r²SCAN predicts that Cs₄Li₄Se₃S in Cm has an electron effective mass of 0.36 m_e.
GGA-PBEsol predicts that TiRuRhZn in F4̄3m has a single-crystal elastic constant C44 of 103.3 GPa, a Poisson's ratio (Voigt–Reuss–Hill average) of 0.327, a longitudinal wave velocity of the polycrystalline aggregate of 5.875 km s⁻¹, a transverse elastic wave velocity in the polycrystal of 2.981 km s⁻¹ and a θ_D from elastic constants of 416.4 K.
GGA-PBEsol gives LaIrAl₂ in Cmcm a mean atomic volume of 20.1 Å³ per atom.
GGA-PBEsol predicts that Hf_{Ta} (7-fold site) in Ta₃B₄ in Immm (1 in 15) has a density of states N(E) averaged over approximately E_F ± 0.4 eV of 0.258 states/eV per atom.
optPBE-vdW gives Mg₂PtPd₃(010) in Cmmm (12.1 Å film) (remark: doubtful: it includes the strain energy of another functional's geometry) a surface energy of 1.40 J m-2.
GGA-PBEsol predicts that Y₈Zn₂In in C2/m has a mean atomic volume of 26.6 Å³ per atom.
LDA gives Ti₂PdSi₂ in C2/m a density of states N(E) averaged over approximately E_F ± 0.4 eV of 0.633 states/eV per atom.
GGA-PBEsol predicts that NaLi₂Rh₃S₆ in R3̄ (remark: doubtful) has a direction-averaged optical dielectric constant of 12.94 and an isotropically averaged refractive index n(λ → ∞) of 3.598.
r²SCAN predicts that neutral V_{S} (next to 1 Hg and 3 Zn) in CdHg₂Zn₃S₆ in P3m1 (48-atom cell, from the pure elements) has an E_f of 2.26 eV.
mBEEF predicts that TaCo(101̄0) in P6₃/mmc (12.9 Å film) has an electron work function of 4.45 eV.
HSE gives Br_{S} in Pt₂AgS₄ in I4₁/amd (1 in 16) a substitution energy E_sub of 0.00 eV.
r²SCAN predicts that Pb_{Lu} in LiLuC₂O₆ in R3̄ (1 in 4) has a total spin moment m_s of the cell of 1 μB and a maximum spin magnetic moment on a single atom of 0.189 μB.
HSE predicts that Hf₂Ni₄ZnGa in P3̄m1 has a calculated energy band gap of 0.00 eV.
SOGGA predicts that Na₂MnSnO₄ in P2/m has a density of states N(E) averaged over approximately E_F ± 0.4 eV of 0.150 states/eV per atom, a spin polarization near E_F of 83.08 % and a maximum spin magnetic moment on a single atom of 4.371 μB.
GGA-PBEsol predicts that FeCoNi6 in Fm-3m has a compression modulus of 232 GPa.
optPBE-vdW gives Pd2AuAg2In2 in C2/m a density of states N(E) averaged over approximately E_F ± 0.2 eV of 0.325 states/eV per atom.